RPBE on rescaled r2SCAN geometries gives sulfur trapped by the aluminum vacancy in Ni3Al in Pm-3m (remark: not checked against measurements; run without spin, though r2SCAN would give the crystal moments) a log₁₀(N_vac/N_host) for a trapped S fraction of 0.5 at T = 100 °C of -37.1, a log₁₀(N_vac/N_host) for a trapped S fraction of 0.5 at T = 400 °C of -21.7 and a log₁₀(N_vac/N_host) for a trapped S fraction of 0.5 at T = 800 °C of -14.6.
r²SCAN gives S trapped at a vacancy of Mo in Mo3Si in Pm-3n (remark: not checked against measurements) a log₁₀(N_vac/N_host) for a trapped S fraction of 0.5 at T = 100 °C of -78.1, a log₁₀(N_vac/N_host) for a trapped S fraction of 0.5 at T = 400 °C of -43.4 and a log₁₀(N_vac/N_host) for a trapped S fraction of 0.5 at T = 800 °C of -27.3.